[DFT (PBEsol)] InHgAsSe (R3m), +1.12% shear deformation between [1-100] and [11-20]: theoretical bandgap energy = 0.00 eV
[hybrid DFT (HSE06)] Pb2ZrSnO6 (Pmm2), +1% biaxial strain in the (001) plane: theoretical bandgap energy = 3.86 eV
[hybrid DFT (HSE06)] trigonal iron thiogallate, spin polarisation off: theoretical bandgap energy = 2.59 eV
[WC] SnU (R-3m), uniaxial strain ε = +1.6% along [0001]: theoretical bandgap energy = 0.00 eV
[GW (G0W0@r2SCAN)] CdB2O4 (I4/m), -2.4% uniaxial strain along [001]: theoretical bandgap energy = 4.91 eV
[DFT (PBEsol)] ordered Hg0.5Zn0.5Se0.5Te0.5 (C2), ordering with P1 symmetry, 50% of pairs unlike: theoretical bandgap energy = 0.00 eV
[hybrid DFT (HSE06)] NiRu2 (Cmcm): theoretical bandgap energy = 0.00 eV
[hybrid DFT (HSE06)] AgCu4Ir (P3m1), uniaxial strain ε = +2% along [11-20]: theoretical bandgap energy = 0.00 eV
[hybrid DFT (HSE06)] Sn3Ge2Si7 (P3m1), +2% biaxial (11-20) strain at constant perpendicular cell length: theoretical bandgap energy = 0.50 eV
[mTASK] vanadium(V) oxide (Pmma): theoretical bandgap energy = 0.22 eV; vs lab value: V2O5 (Pmmn): band gap 2.17 eV (n-type, bulk oxide)
[hybrid DFT (HSE06)] CrAl8 (I4/mmm): theoretical bandgap energy = 0.00 eV
[hybrid DFT (HSE06)] InSbF6 (C2/m), uniaxial strain ε = +1.5% along [100]: theoretical bandgap energy = 4.09 eV
[mBJ] magnesium orthotitanate (Imma): theoretical bandgap energy = 4.45 eV
[DD-r2SCANH+SOC] ordered RhI2.5Br0.5 (Cm): theoretical bandgap energy = 1.78 eV
[hybrid DFT (HSE06)] NiCs2IClBr2 (Pm), using the Cs2PtIClBr2 cell parameters: theoretical bandgap energy = 2.76 eV
[hybrid DFT (HSE06)] TaMo6Cr (Cmmm): theoretical bandgap energy = 0.00 eV